Calculated properties

Crystal, System, Method, Remark, Shear domain wall energy γ_DW from the Frenkel-Kontorova model [eV/nm], "E_DW (tensile wall, FK model) [eV/nm]", FK-model width of a tensile domain boundary [nm]
"MoSSe bilayer on the AbA BcB-to-AbA CaC sliding path, upper layer Se-Mo-S and lower layer S-Mo-Se (bottom to top)", "P_⊥ = 2 GPa, sites bottom → top, anions uppercase", r2SCAN+rVV10, not checked against measurements, 1.140, 1.846, 5.18